Computed values

formula	symmetry	system	theory	remark	result
Ni2AlSiGe2	P1, triclinic	-	HSEsol+SOC	-	D(E) averaged from about 0.4 eV below to about 0.4 eV above EF 0.184 states/eV per atom
Hf3PTe3	P21/m, monoclinic	-	HSE06 hybrid DFT	-	D(E) averaged from about 0.4 eV below to about 0.4 eV above EF 0.290 states/eV per atom
Sn2Si5C6Ge	R3m, rhombohedral	-	HSE06 hybrid DFT	-	D(E) averaged from about 0.4 eV below to about 0.4 eV above EF 0.075 states/eV per atom
PtPdGe4	R-3m, rhombohedral	Ag substituting for Pt, site fraction 1/4	r2SCAN meta-GGA	-	D(E) averaged from about 0.4 eV below to about 0.4 eV above EF 0.396 states/eV per atom
La5Si3O	Fmmm	S substituting for O, 1 in 4	r2SCAN meta-GGA	doubtful: the cells may differ in a second way, such as a distortion that only some of them made, so their differences needn't come from the stated change	D(E) averaged from about 0.4 eV below to about 0.4 eV above EF 0.759 states/eV per atom
B2 PdCu	-	-	r2SCAN+SOC	-	D(E) averaged from about 0.4 eV below to about 0.4 eV above EF 0.966 states/eV per atom
HfSn2S2Te3Se	Cm, monoclinic	-	rev-vdW-DF2	-	D(E) averaged from about 0.4 eV below to about 0.4 eV above EF 0.355 states/eV per atom; mixing energy relative to HfSn2S2Se4 and HfSn2S2Te4 in the Cm structure -21.50 meV atom⁻¹
LaPtAs	P63/mmc, hexagonal	neutral Pt on the As site, supercell of 36 atoms	r2SCAN meta-GGA	-	D(E) averaged from about 0.4 eV below to about 0.4 eV above EF 0.282 states/eV per atom
SrRh6SiAs3	P-6m2, hexagonal	neutral interstitial As, supercell of 33 atoms	OFR2	-	D(E) averaged from about 0.4 eV below to about 0.4 eV above EF 0.455 states/eV per atom
Zr3AlC2 MAX phase	P63/mmc, hexagonal	-	MS-PBEl	-	D(E) averaged from about 0.4 eV below to about 0.4 eV above EF 0.274 states/eV per atom
Zr5AgSn3	P63/mcm, hexagonal	neutral Zr vacancy (14-fold site), supercell of 36 atoms	HSE06 hybrid DFT	-	D(E) averaged from about 0.4 eV below to about 0.4 eV above EF 0.587 states/eV per atom
Ca2Cu4AlGe3	C222, orthorhombic	-	HSEsol	-	D(E) averaged from about 0.4 eV below to about 0.4 eV above EF 0.322 states/eV per atom
CaMgAg5	I-4m2	-	r2SCAN+rVV10	-	D(E) averaged from about 0.4 eV below to about 0.4 eV above EF 0.344 states/eV per atom
W4Ge3Si5	Amm2	-	optB88-vdW	-	D(E) averaged from about 0.4 eV below to about 0.4 eV above EF 0.184 states/eV per atom
Au4InSb3	Cmmm, orthorhombic	-	DFT (PBEsol)	-	D(E) averaged from about 0.4 eV below to about 0.4 eV above EF 0.417 states/eV per atom
Ga4AlPSb4	R3m, rhombohedral	-	r2SCAN+SOC	-	D(E) averaged from about 0.4 eV below to about 0.4 eV above EF 0.032 states/eV per atom
Hf2Ni9Sn	P4/mmm	neutral Sn vacancy, 48-atom cell	r2SCAN meta-GGA	-	D(E) averaged from about 0.4 eV below to about 0.4 eV above EF 0.759 states/eV per atom
Ta2CrRu	Fm-3m	Au substituting for Ru, 1 in 8	DFT (PBEsol)	-	D(E) averaged from about 0.4 eV below to about 0.4 eV above EF 0.511 states/eV per atom
Mn5Si3-type Zr5Si3	P63/mcm	Cd substituting for Si, 1 in 12	r2SCAN meta-GGA	-	D(E) averaged from about 0.4 eV below to about 0.4 eV above EF 0.511 states/eV per atom
MgLa2Pd2	P4/mbm	neutral He interstitial, 30-atom cell	r2SCAN+SOC	-	D(E) averaged from about 0.4 eV below to about 0.4 eV above EF 0.638 states/eV per atom
Sc6OsTe2	P-62m, hexagonal	-	HSE06 hybrid DFT	-	D(E) averaged from about 0.4 eV below to about 0.4 eV above EF 0.675 states/eV per atom
1T-titanium(IV) selenide	P-3m1, trigonal	Y substituting for Ti, site fraction 1/9	HSE06+D3(BJ)	-	D(E) averaged from about 0.4 eV below to about 0.4 eV above EF 0.144 states/eV per atom
TaNi	P4/mmm, tetragonal	neutral Ni vacancy, supercell of 32 atoms	DFT (PBEsol)	-	D(E) averaged from about 0.4 eV below to about 0.4 eV above EF 0.922 states/eV per atom
Zr3RhCu2Al3	P31m, trigonal	neutral Zr vacancy, supercell of 27 atoms	r2SCAN meta-GGA	-	D(E) averaged from about 0.4 eV below to about 0.4 eV above EF 0.695 states/eV per atom